Calculated properties

Sn on Si's site next to Zn on Si's site in diamond cubic Si in Fd-3m (charge -1, spin 1/2, about C3v symmetry, nucleus: Si with 4 Si at 2.35 to 2.36 Å, 5.89 Å from the atom with the most spin, mean of 3 alike) was studied in HSE06 hybrid DFT (remark: the isotropic part lacks core polarization), where its isotropic hyperfine interaction with the ²⁹Si nucleus equals -19.2 MHz and its axial component b of the ²⁹Si hyperfine tensor (A∥ = a + 2b) equals -3.92 MHz.